{"compound": "MnFe₂Ni₃ intermetallic", "space_group": "Amm2", "system": "(010) slab, 6.9 Å thin film", "method": "PBEsol", "calculated band gap [eV]": 0.00}
{"compound": "Rb2AgTaS4", "space_group": "Fddd", "system": "(010) surface, 16.9 Å film", "method": "PBEsol", "calculated band gap [eV]": 1.82}
{"compound": "La2GeS5", "space_group": "Pbam", "method": "HSE06", "calculated band gap [eV]": 0.00}
{"compound": "MnGa₁₂ intermetallic", "space_group": "Im3̄", "system": "(001) slab, 7.5 Å thin film", "method": "HSE12s", "calculated band gap [eV]": 0.00}
{"compound": "potassium vanadium bromide (K₂VBr₆)", "space_group": "Fm3̄m", "system": "(111) slab, 11.7 Å thin film", "method": "HSE06", "remark": "doubtful", "calculated band gap [eV]": 1.67}
{"compound": "Cs₂K₂Na₄TeSe₃", "space_group": "Pm", "method": "HSE06", "calculated band gap [eV]": 2.65}
{"compound": "Ba₄AgAuO₄F₂", "space_group": "C2/m", "method": "GW (G0W0 from r²SCAN)", "calculated band gap [eV]": 3.84}
{"compound": "strontium silver vanadium telluride (SrAgVTe₃)", "space_group": "P2₁/m", "method": "r2SCAN", "calculated band gap [eV]": 0.00}
{"compound": "InGa₄PAs₄(010)", "space_group": "Imm2", "system": "8.1 Å thin film", "method": "HSE06", "calculated band gap [eV]": 1.62}
{"compound": "HfZrCoNi intermetallic", "space_group": "Amm2", "system": "(110) slab, 6.3 Å thin film", "method": "HSE06", "calculated band gap [eV]": 0.00}
{"compound": "lanthanum titanium nickel germanide (LaTiNi₂Ge₂)", "space_group": "P3̄m1", "system": "(112̄0) slab, 6.1 Å thin film", "method": "PBEsol", "calculated band gap [eV]": 0.00}
{"compound": "Zn₄Al₃ intermetallic", "space_group": "P6₃/m", "system": "(0001) slab, 11.5 Å thin film", "method": "HSEsol", "calculated band gap [eV]": 0.00}
{"compound": "TiNiCu₂ intermetallic", "space_group": "P4/nmm", "system": "(100) slab, 9.2 Å thin film", "method": "TM", "calculated band gap [eV]": 0.00}
{"compound": "platinum palladium sulfide (Pt₃PdS₈)", "space_group": "R3̄m", "method": "rev-vdW-DF2", "calculated band gap [eV]": 0.36}
{"compound": "Mn₂Co₂SiGe(112̄0)", "space_group": "P6̄m2", "system": "4.0 Å thin film", "method": "HSE06", "calculated band gap [eV]": 0.00}
{"compound": "manganese aluminum tin carbide (Mn₄AlSnC₂)", "space_group": "P6̄m2", "system": "(112̄0) slab, 5.9 Å thin film", "method": "HSE06", "remark": "not the ground state", "calculated band gap [eV]": 0.00}